According to LAK on r²SCAN geometries, an O atom (bonded to 1 In, 1 Ga and 1 Zn; to 1 In, 1 Ga and 2 Zn without the defect; 2.24 Å from the defect) at interstitial H (charge +1; as a hydroxyl; nearest metals Zn at 2.4 Å, In at 2.6 Å, In at 2.7 Å, Ga at 2.9 Å and In at 3.4 Å) in low-density amorphous InGaZnO4 (5.53 g/cm³) (remark: such values missed their lab check; a learned potential made the glass; includes a lasting rearrangement of the glass) has a C_Q (e²qQ/h) of ¹⁷O of -4.21 MHz.